Compound & Symmetry & Method & Result \\
\hline
tetragonal AlGaMgS4 & P4122, no. 91 & HSEsol & mean atomic volume 18 Å³/atom \\
trigonal Rh2PtO4 & P-3m1, no. 164 & DFT-r2SCAN & density ρ 9.23 g/cm^3; ΔE vs. competing phases 104 meV/atom; atomization energy per atom 4.71 eV/atom; Fermi-level density of states 0.53 per eV per atom \\
monoclinic Al3Cr4Lu2C3 & C2/m, no. 12 & DFT-r2SCAN & formation energy from the elements -0.4 eV/atom \\
orthorhombic H6O2NaAl3F12 & Pmna, no. 53 & r2SCAN+rVV10 & net magnetization 0.0 μB/atom \\